compound, space group, method, remark, result
Cd2MgSeTe2, P3m1, EV93, doubtful, ⟨ε_∞⟩ 6.279; zero-frequency electronic refractive index (directional average) 2.506
ScIn3S6, R3, r2SCAN+D3(BJ), -, ⟨ε_∞⟩ 7.738; zero-frequency electronic refractive index (directional average) 2.782; birefringence Δn (n_e − n_o) -0.021
Ra4Sr2Se3S3, C2, r²SCAN, -, ⟨ε_∞⟩ 4.486; zero-frequency electronic refractive index (directional average) 2.118
SrAs2SeS3, P1, r²SCAN, -, ⟨ε_∞⟩ 6.317; zero-frequency electronic refractive index (directional average) 2.513